We ran PBEsol on the band of the C-H stretch of CH2 bonded to C and N (the highest in wavenumber of 3 such; one mode per cell) at the reacting site after the step N-H* + Hf(NEtMe)4 → N-Hf(NEtMe)3* + HNEtMe on AlN(10-10), with one NH2 on each top Al and one H on each top N (0.9 nm² cell) (remark: the product may have lower forms) and found that its d$_{avg}$ of the bonds involved in the stretching mode is 1.108 angstrom. We ran PBEsol on the band of the antisymmetric N-H stretch of NH2 bonded to Hf and Si (mixed with the N-H stretch of weakly hydrogen-bonded NH bonded to two Si; one mode per cell) at the reacting site after the step N-H* + Hf(NEtMe)4 → N-Hf(NEtMe)3* + HNEtMe on (0001) face of beta-Si$_3$N$_4$ carrying 6.0 NH$_2$ sites and 6.0 NH sites per nm² (1.5 nm² cell) (remark: the product may have lower forms) and found that its d$_{avg}$ of the bonds involved in the stretching mode is 1.027 angstrom. We ran PBEsol on the band of the O-H stretch of OH bonded to two Al (the higher in wavenumber of 2 such; 3 modes per cell) at the reacting site before the step O-H* + SiMe2(NMe2)2 → O-SiMe2(NMe2)* + HNMe2 on hydroxylated (0001) surface of α-Al$_2$O$_3$ at a bridging OH coverage of 15.3 nm⁻² (1.4 nm² cell) and found that its d$_{avg}$ of the bonds involved in the stretching mode is 0.968 angstrom. When the band of the antisymmetric Si-C stretch of CH3 bonded to Si (mixed with the skeletal bend at Si bonded to two C, Cl and O; rock of CH3 bonded to Si; one mode per cell) at the reacting site after the step O-H* + SiMe3Cl → O-SiMe2Cl* + CH4 on a-SiO$_2$ (4.1 OH/nm²) (1.5 nm² cell) is calculated with rev-vdW-DF2 (remark: one small patch, and a learned potential made the glass; the product may have lower forms), the d$_{avg}$ of the bonds involved in the stretching mode is 1.853 angstrom. We ran rev-vdW-DF2 on the band of the Ge-H stretch of GeH bonded to three Si (2 modes per cell) at the reacting site before the step H* + H* → H2(g) (at neighbouring atoms of two dimers in one row (Ge-H and Ge-H)) on otherwise clean Si(001)-(2×1) surface (2.4 nm² cell) and found that its d$_{avg}$ of the bonds involved in the stretching mode is 1.553 angstrom.